Simulation summary

1. a shorted capacitor of polar (Pca21) Hf0.5Zr0.5O2 (001) between Ti-ended TiN(111) electrodes, 8 cation planes thick, ordered alloy, rock-salt TiN strained to fit the film, abrupt single-domain model, polarization counted from cubic fluorite, with 1/2 O added and 1/2 H added for each outermost cation at its top interface, at the bottom electrode: LDA on r2SCAN+rVV10 geometries (remark: the same calculation in r2SCAN+rVV10 missed its lab check; includes any change in the interface's bonding) change in electron barrier height on polarisation reversal (pointing away from the electrode minus towards it) 0.49 eV
2. fcc Cu(111)/O/fcc Cu(111) junction with 15.1 O atoms per nm², bottom-to-top order, close-packed directions parallel, both leads aligned: r2SCAN + Landauer transport (remark: this method missed its lab check on sharp joins of pure metals; an idealized interface) resistance–area product (RA) 2.24 fΩ m², ⟨R⟩, average electron reflection probability 71.4 %, Landauer conductance per unit area 0.3187 ×10¹⁵ S/m²